Compound; Symmetry; System; Theory; Mean electron mass [electron masses]
BaCaW2O8; I-4; external pressure of 5 GPa; LDA; 1.91
Ga2SeS; P63mc; +1% strain applied along the [1-100] axis; PBE+D3(BJ); 0.15